Si2GeSn [R-3m, no. 166], antimony dopant on a silicon site (next to 3 Ge and 1 Sn), site fraction 1/16 by r2SCAN → lattice constant a 4.130 Å, lattice constant c 40.24 Å, mean distance from the doped site to its 4 nearest neighbours 2.728 Å, change in volume per atom 2.019 %
Ta3Nb2Au [P4/mmm, no. 123], neutral helium interstitial, 24 atoms per supercell, pure elements as reference by mBEEF (remark: doubtful: it includes the strain energy of another functional's geometry) → defect formation energy 3.25 eV
Pt4Cu2Al9 [P-1, no. 2], lithium dopant on a copper site, site fraction 1/4 by HSE06 → density of states within about 0.4 eV of the Fermi level 0.192 states/eV per atom
LiBa2RuO6 [Fm-3m, no. 225] by HSE06 → density of states within about 0.2 eV of the Fermi level 0.316 states/eV per atom, spin polarisation near the Fermi level 100 %, largest spin moment on one atom 0.698 μB
Ba2MgAu [R3m], (11-20) surface, 9.5 Å film by r2SCAN → work function 2.67 eV
Pt2Cu, thin film exposing the (0001) face, around 13 angstroms thick, outermost platinum swapped out for palladium by HSE06 → theoretical band gap 0.00 eV
NaScIn2Cl6 [R3, no. 146], magnesium dopant on an indium site (site 2 of 2), site fraction 1/8 by r2SCAN → mean distance from the doped site to its 6 nearest neighbours 2.565 Å, change in volume per atom -1.939 %
BaCuBi [P6_3/mmc, no. 194], neutral barium vacancy defect, 24 atoms per supercell, pure elements as reference by PBEsol+D3(BJ)+SOC (remark: doubtful: it includes the strain energy of another functional's geometry) → defect formation energy 4.00 eV
CsRu2As2 [I4/mmm] by r2SCAN → volume 24.4 Å³ per atom
VMn5Ga4 [P4/mmm], (110) surface, 8.0 Å film by LDA (remark: doubtful) → density of states within about 0.2 eV of the Fermi level 0.850 states/eV per atom, spin polarisation near the Fermi level -25.88 %, largest spin moment on one atom 2.978 μB
Ni2Si (100) surface [P4/nmm, no. 129], 11.9-Å-thick slab by r2SCAN → mean distance to the nearest neighbour 2.236 Å, distance between the film's outermost nuclei 10.31 Å, shortest distance between two atoms 2.214 Å
Ba4PdCuZn2 [P-6m2, no. 187] by HSE06 → density of states within about 0.4 eV of the Fermi level 0.736 states/eV per atom
TiMo3Ga2C2 [P3m1], neutral Ga-on-Mo antisite (site 3 of 3), 32-atom cell by PBEsol → density of states within about 0.4 eV of the Fermi level 0.485 states/eV per atom
V4ZnC2S [P-6m2, no. 187], neutral carbon antisite on the sulfur site, 32 atoms per supercell, pure elements as reference by LDA (remark: doubtful: it includes the strain energy of another functional's geometry) → defect formation energy 2.20 eV
MgHgCu8P4 [C2/m, no. 12] by r2SCAN → theoretical band gap 0.00 eV
Zr3PtN [Cmcm, no. 63], neutral nitrogen vacancy defect, 30-atom host supercell by r2SCAN → density of states within about 0.4 eV of the Fermi level 0.571 states/eV per atom
Mg3Gd [Fm-3m, no. 225], neutral gadolinium vacancy defect, 32-atom host supercell by PBEsol (remark: not the ground state) → density of states within about 0.4 eV of the Fermi level 1.284 states/eV per atom, spin polarisation near the Fermi level -60.14 %, net spin moment of the cell 50.18 μB, largest spin moment on one atom 7.085 μB
L12 NbRu3 [Pm-3m, no. 221], arsenic dopant on a niobium site, site fraction 1/8 by HSE06 (remark: doubtful) → substitution energy 1.59 eV
TiRh3 [P6_3/mmc, no. 194], iron dopant on a rhodium site, site fraction 1/18 by r2SCAN → lattice constant a 5.466 Å, lattice constant c 4.336 Å, mean distance from the doped site to its 12 nearest neighbours 2.708 Å, change in volume per atom -0.062 %
Ga3AlN2P2 [R3m] by r2SCAN+SOC (remark: doubtful: it includes the strain energy of another functional's geometry) → energy of formation -0.39 eV per atom
LaZn2GaGe (010) surface [Imm2, no. 44], 6.4-Å-thick slab by r2SCAN → surface energy 0.97 J/m²
Ir3Ni5Si8 [Cm, no. 8] by LDA → density of states within about 0.4 eV of the Fermi level 0.243 states/eV per atom
Ca4YIn5 (110) surface [P4/mmm, no. 123], 10.7-Å-thick slab by HISS (remark: doubtful: it includes the strain energy of another functional's geometry) → surface energy 0.72 J/m²
TiTa2Si2 (100) surface [P4/mbm, no. 127], 9.9-Å-thick slab by HSE06 → density of states within about 0.2 eV of the Fermi level 0.499 states/eV per atom
Ti5Si [R32], (10-10) surface, 4.3 Å film by HSE06 → density of states within about 0.2 eV of the Fermi level 0.716 states/eV per atom
pilsenite (Bi4Te3) [R-3m, no. 166] by LDA → theoretical gap between filled and empty levels 0.046 eV
PdCuGaO4 [Imma, no. 74], neutral copper antisite on the palladium site, 28 atoms per supercell, pure elements as reference by SevenNet-0+D3(BJ) (machine-learned potential) → defect formation energy -0.40 eV
Na2MgZrSe4 [P2/m, no. 10], neutral sodium antisite on the zirconium site, 32 atoms per supercell, pure elements as reference by HSE06 (remark: doubtful: it includes the strain energy of another functional's geometry) → defect formation energy 6.26 eV
MnZnTi2O6 [R3, no. 146], cadmium dopant on a zinc site, site fraction 1/4 by r2SCAN → net spin moment of the cell 20 μB, largest spin moment on one atom 4.259 μB
Pt2AgZn2, thin film exposing the (100) face, ≈7-Å-thick layer with the outermost Pt substituted by Pd, indices in the ordered crystal's lattice basis by MVS → work function 4.37 eV
MgYTl (10-10) surface [P-62m, no. 189], 12.9-Å-thick slab by vdW-DF-C09 (remark: doubtful: it includes the strain energy of another functional's geometry) → surface energy 1.47 J/m²
In2GaAs3 (110) surface [C222_1, no. 20], 17.0-Å-thick slab by r2SCAN (remark: doubtful: it includes the strain energy of another functional's geometry) → surface energy 0.91 J/m²